Al2GaScN4 [Pm] | PET-OMat-S (machine-learned potential) (remark: without LO-TO splitting) | top zone-centre optical mode: 738 1/cm
HfZr2N [C2], -0.5% uniaxial strain along [100] | DFT (r2SCAN) (remark: without LO-TO splitting) | top zone-centre optical mode: 509 1/cm